Calculated properties

## Ga3PAsSb (space group P3m1), (11-20) surface, 6.2 Å film
MS2 results
ionization energy: 5.2 eV

## HfI4 (space group P2/c)
PW91 results
remark: doubtful: it includes the strain energy of another functional's geometry
E_form: -1.1 eV per atom
experimental value: HfI4 (C2/c): formation enthalpy -493.7 kJ/mol (298.15 K)